{"compound": "Sc at the (10-12)[1-210] symmetric tilt grain boundary in hcp Ru", "system": "one solute atom per 0.69 nm²", "method": "r2SCAN", "remark": "this method missed its lab check", "minimum segregation energy over all sites, relative to a substitutional site in bulk Ru (negative if bound) [eV]": -0.85}